DFT results

Within r²SCAN ΔSCF on r²SCAN+rVV10 geometries, an N atom (in C6H18N3Zr; bonded to 2 C and Zr) of reacted Zr(NMe2)4 (split into C6H18N3Zr (on O and Zr) and C2H6N (on Zr)) on ZrO$_2$(-111) (monoclinic, clean surface) (coverage 0.75 per nm²) (remark: not checked against measurements; other products may be lower) is found to have a N 1s core-electron binding energy shift (ΔCEBE) from N attached to 2 C and one Zr in gaseous Zr(N(CH3)2)4 of -0.02 eV, an initial-state effect on the N 1s XPS shift from N bound to 2 C and Zr in the free Zr(NMe2)4 molecule of 0.98 eV and a final-state (screening) part of the N 1s shift (relative to N bonded to 2 C and Zr in gaseous Zr(NMe2)4) of -1.00 eV.
Within DD-r²SCAN, substitutional Te in diamond cubic Si [Fd-3m] (in its lowest form at each charge) is found to have a relaxation volume in charge state +1 with the Fermi level at the valence band maximum of 12.7 Å^3, a relaxation volume at charge +1, Fermi level at the bottom of the conduction band of 9.9 Å^3, a dΔE_f/dε for (001) in-plane biaxial strain (positive in tension), q = +1, ε$_F$ = 0 at the VBM of -99 meV/% and a rate of change of formation energy with axial tensile strain, stress applied along [110] only, charge +1, electron chemical potential at the valence band maximum of -46 meV/%.
the gas-phase protolysis WCl5 + HN(CH3)2 → W(N(CH3)2)Cl4 + HCl was studied in ωB97X-D3(BJ), where its d(W–N) of the new bond in the first product equals 1.86 angstrom, its Mayer bond order of the first product's new tungsten–nitrogen bond equals 1.46, its Hirshfeld charge q(W) in the first product equals 0.56 e, its H-Cl bond length in the second product (bond formed by the reaction) equals 1.28 angstrom and its second-product Mayer bond order for the newly created H–Cl bond equals 0.99.
the reaction SiFI* → SiI* + F* on Ni-terminated δ-Ni2Si(100) (axes b < a < c) was studied in r²SCAN+rVV10//rev-vdW-DF2 (remark: not checked against measurements; an adsorbate has partly split; a bond is so stretched that an adsorbate may be little more than its pieces), where its energy change of the surface reaction, each species adsorbed on its own equals 0.87 eV.
Within r²SCAN+rVV10//rev-vdW-DF2, the reaction Mo((CH3)3CN)2(N(CH3)2)2* → Mo((CH3)3CN)(N(CH3)2)2* + (CH3)3CN* on Mo(110) precovered with 4.6 O per nm² (1.75 nm² cell) (remark: the same calculation in rev-vdW-DF2 missed its lab check on clean surfaces' barriers) is found to have an activation energy from the adsorbed reactant of 0.46 eV, an apparent activation energy relative to the gas-phase reactant of -4.25 eV and a transition-state destabilization relative to the clean surface, both energies referenced to the gas (positive = less stable) of 0.56 eV.
An O atom (bonded to 2 In and 1 Ga; 2.74 Å from the defect) at an O vacancy holding one H (charge -1; as H on metal; the missing O was bonded to 1 Ga and 2 Zn; nearest metals Zn at 1.6 Å, Ga at 1.6 Å, Zn at 2.2 Å, Zn at 2.6 Å and In at 3.3 Å) in non-crystalline In–Ga–Zn oxide with [In]:[Ga]:[Zn] = 2:1:1 was studied in HSE06 on r²SCAN geometries (remark: such values missed their lab check; a learned potential made the glass; the structure isn't a minimum in HSE06; it may ionize in a larger cell; metals trap two of the electrons, and in HSE06 such forms are almost never as stable as charge +1), where its ¹⁷O quadrupole coupling constant (C_Q) equals 6.48 MHz.
the reaction Ti(N(CH3)2)2Cl2(g) + 2 SiCl4(g) + 4 H2(g) → TiSi2(s) + 2 CH3NCH2(g) + 10 HCl(g) was studied in rev-vdW-DF2 (remark: this method missed its lab check, putting depositions too far uphill), where its E$_{elec}$(products) − E$_{elec}$(reactants) equals 10.41 eV, its Gibbs free energy change at 200 °C for gaseous reactants and products each at 1 bar equals 6.50 eV, its Gibbs free energy change at 300 °C for gaseous reactants and products each at 1 bar equals 5.76 eV and its Gibbs free energy change at 400 °C for gaseous reactants and products each at 1 bar equals 5.01 eV.
Within r²SCAN ΔSCF on r²SCAN+rVV10 geometries, an F atom (bonded to Si of the surface; one of 2 alike) of reacted HfF4 (split into F2Hf (on O) and 2 × F (on Si)) on surface of dried amorphous SiO$_2$, with exposed Si atoms under strain and 1.4 free OH per square nanometre (coverage 0.69 per nm²) (remark: not checked against measurements; one small patch, and a learned potential made the glass; the surface is metastable, as it has a lower form; other products may be lower) is found to have a F 1s core-electron binding energy shift (ΔCEBE) relative to F bound to Hf in an isolated HfF$_4$ molecule of -0.22 eV, a F 1s XPS shift due to initial-state effects, relative to Hf-bound F in HfF$_4$ vapor of -0.12 eV and a F 1s final-state shift (screening part only) vs. Hf-bonded F in HfF$_4$(g) of -0.10 eV.
the decomposition of adsorbed BHN(C(CH$_3$)(NCH(CH$_3$)$_2$))(CH(CH$_3$)$_2$) to adsorbed BN(C(CH$_3$)(NCH(CH$_3$)$_2$))(CH(CH$_3$)$_2$) and adsorbed H on Cu(111) was studied in rev-vdW-DF2, where its B-H bond length in the transition state (breaking bond) equals 1.76 angstrom, its transition-state imaginary-mode wavenumber with immobile slab atoms, sign dropped equals 640 cm-1, its net adsorbate charge at the transition state from Bader analysis equals -0.19 e and its change in forward activation energy on including zero-point energy equals -0.12 eV.
the gas-phase dissociative ionization e⁻ + InF3(OMe2) → InF3 + Me2O⁺ + 2 e⁻ was studied in B2GP-PLYP-D3(BJ)//ωB97X-D3(BJ) (remark: not checked against measurements), where its E$_{th}$ (thermochemical, 0 K) equals 11.07 eV.
Within r²SCAN ΔSCF on r²SCAN+rVV10 geometries, a surface O atom (bonded to Hf, and to Hf of the adsorbate; accepting an H bond from O; level with the adsorbate-free surface's top heavy atom) beside the adsorbed product of the step O-Hf(NEt2)3* + H2O → O-Hf(NEt2)2(OH)* + HNEt2 (earlier: Hf(NEt2)4 binds at O-H and loses NEt2 as HNEt2) on OH-terminated m-HfO$_2$(-111) (terminal OH: 2.3 nm⁻², bridging OH: 2.3 nm⁻²) (coverage 0.76 per nm²) (remark: its lab check passed, but had no case like this; the product may have lower forms) is found to have an O 1s binding energy (referenced to the vacuum level of the adsorbate-free surface, calibrated to one measured line) of 534.95 eV, a ΔE$_B$(O 1s) relative to the substrate line of -0.25 eV, an initial-state contribution to the O 1s core-level shift relative to the substrate peak of -0.28 eV and an O 1s final-state shift vs. the substrate line of 0.03 eV.
Within r²SCAN+rVV10, wurtzite-structure GaN with 33.3% of its cation sites occupied by Y ((0001) film at -1% biaxial strain, one quasi-random Ga32Y16N48 cell) is found to have a mean Born effective charge of gallium at right angles to the c axis of 2.69 e, an average Born effective charge of Ga along the c axis of 2.78 e, a mean Born effective charge of yttrium at right angles to the c axis of 3.22 e, an average Born effective charge of Y along the c axis of 3.41 e, a mean Born effective charge of nitrogen at right angles to the c axis of -2.87 e and an average Born effective charge of N along the c axis of -2.99 e.
Within LAK on r²SCAN geometries, an O atom (of a hydroxyl; neighbours Zn at 2.01 Å (which has 4 O), Zn at 2.02 Å (5 O), In at 2.17 Å (6 O); H at 1.002 Å; 1.0 Å from the defect) at an O vacancy holding two H (charge +2; as one H on metal and a hydroxyl; the missing O was bonded to 1 In, 1 Ga and 1 Zn; nearest metals Ga at 1.8 Å, In at 2.4 Å, Zn at 2.5 Å, Zn at 3.0 Å and Ga at 3.6 Å) in amorphous InGaZnO$_4$ (a-InGaZnO$_4$) (remark: such values missed their lab check; a learned potential made the glass) is found to have a ¹⁷O quadrupole coupling constant (C_Q) of -4.70 MHz and a quadrupole asymmetry parameter η of 0.30.
H2 adsorbed on a full inhibitor layer of bis(dimethylamino)dimethylsilane (bound by SiMe2(NMe2)2 + H* → SiC4H12N* + C2H7N; 2.0 per nm²) on β-Si$_3$N$_4$(0001) with 6.0 OH/nm² and 6.0 NH/nm² (1.50 nm² cell) was studied in r²SCAN+rVV10 (remark: the slab has a lower form), where its minimum adsorbate–surface H–H distance equals 2.76 angstrom and its Q$_{Bader}$(adsorbate) equals 0.00 e.
Within HSE06 (partly with r²SCAN force constants) + T-matrix and Boltzmann transport, interstitial Fe in bixbyite In2O3 [Ia-3] (charge +2, 4 unpaired electrons, no free-carrier scattering) (remark: the same calculation in r2SCAN missed its lab check on dopants that give free carriers; the defect's scattering is probably a little low; leaves out scattering by the defect's spin or reorientation; may not be converged in the phonon mesh; rough, as an atom is too loosely held to be harmonic; rough, as it relaxed to another structure than r2SCAN's; that move may be an artifact of one k-point) is found to have a number density of defects degrading the 300 K lattice thermal conductivity by 10% of 6.1e+18 cm^-3 and a number density of defects degrading the 300 K lattice thermal conductivity by 50% of 1.4e+20 cm^-3.
A vacancy of Ga next to a vacancy of P in zinc-blende GaP [F-43m] (charge +1, spin 1/2, about Cs symmetry, nucleus: Ga with 4 P at 2.34 to 2.41 Å, 5.77 Å from the atom with the most spin, mean of 2 alike) was studied in HSE06, where its N↑ − N↓ in the atom's Voronoi cell equals 0.015 electrons, its s-orbital spin population in the atom's PAW sphere equals 0.003 electrons, its PAW-sphere p spin population of the atom equals 0.011 electrons and its d-orbital spin population in the atom's PAW sphere equals 0.002 electrons.
Within r²SCAN+rVV10, the reaction InCp → In* + C5H5* (InCp = (cyclopentadienyl)indium) on clean (100)-oriented TiN surface (1.16 nm² cell) is found to have a Bader net atomic charge of the reacting In at the saddle point of 0.24 e.
Within r²SCAN + a Boltzmann size-effect model, orthorhombic Mg$_2$Cu [Fddd] (averaged over orientations, single crystal with fully diffuse surfaces, with a the shortest axis and c the longest) (remark: not checked against measurements; its bulk resistivity comes from a calculation that missed its lab check) is found to have a square-wire resistivity at 295 K and 5 nm linewidth of 34.7 micro-ohm cm, a square-wire resistivity at 295 K and 10 nm linewidth of 20.7 micro-ohm cm, a square-wire resistivity at 295 K and 20 nm linewidth of 13.5 micro-ohm cm and a square-wire resistivity at 295 K and 50 nm linewidth of 9.12 micro-ohm cm.
the gas-phase dissociative ionization e⁻ + SnMeF3 → SnF3⁺ + CH3 + 2 e⁻ was studied in r²SCAN-D4//ωB97X-D3(BJ) (remark: not checked against measurements), where its E$_{th}$ (thermochemical, 0 K) equals 12.96 eV.
Within r²SCAN+rVV10//rev-vdW-DF2, SiBr2N(CH3)2 adsorbed on Si-terminated NbSi2(10-12) (remark: the same calculation in rev-vdW-DF2 missed its lab check; some starts fell apart, so it may be short-lived) is found to have a formation energy, gas references CH$_4$, NH$_3$, SiH$_4$, HBr and H$_2$ of -1.76 eV.
A substitutional Cr impurity at the Si site in 4H-SiC [P6$_3$mc] (4H polytype, charge -2, spin 2, on the quasi-cubic site of Si, about C3v symmetry, nucleus: Cr with 4 C at 2.05 to 2.07 Å, part of the defect and with the most spin) was studied in HSE06 (remark: transition-metal guests' couplings missed their lab check; the orbital term is left out, and may be large), where its ⁵³Cr hyperfine tensor eigenvalue with the smallest absolute value equals 10.0 MHz, its ⁵³Cr A-tensor principal component of second-largest magnitude equals 10.0 MHz, its largest-magnitude principal HFCC A$_{ii}$(⁵³Cr) equals 26.0 MHz and its core-polarisation term in a$_{iso}$(⁵³Cr) equals 45.1 MHz.
Within ωB97M-V/SMD//B3LYP-D4, the aqueous cleavage of the Si-O bond of Si(CH=CH2)(OH)2-OSiH3 (a cluster model of a low-k film or a silane's monolayer) by OH⁻ (3 further explicit waters, etchant at 1 mol/L, associative path) (remark: this method missed its lab check) is found to have an activation free energy at 25 °C (largest rise from the reactants or any earlier minimum) of 54.0 kJ/mol, a log10 of the per-bond transition state theory rate in s⁻¹ at 25 °C in 1 M etchant of 3.3 and an Eyring log(k$_2$/M⁻¹ s⁻¹) per bond at 25 °C and infinite dilution of 5.2.
Within rev-vdW-DF2//r²SCAN+rVV10, the reaction O-[C3H9Si]* + HfCl4 → O-HfCl3* + [C3H9Si]Cl at a full inhibitor layer of (dimethylamino)trimethylsilane (bound by SiMe3(NMe2) + H* → SiC3H9* + C2H7N; 3.9 per nm²) on amorphous Ta$_2$O$_5$ with 4.7 OH/nm² (1.27 nm² cell) (remark: not checked against measurements; one patch of a glass that a learned potential made; the slab has a lower form) is found to have an adsorbed-product state energy with respect to the isolated reactants of 0.96 eV and a ΔE$_{rxn}$ (separated reactants → separated products) of 0.10 eV.
the pre-reactive complex for the protonolysis reaction SnCl$_4$ + CH$_3$OH → Sn(CH$_3$O)Cl$_3$ + HCl in the gas phase (singlet) was studied in ωB97M-V//ωB97X-D3(BJ) (remark: not checked against measurements), where its ΔH_298 with respect to the isolated reactants equals -41.0 kJ/mol.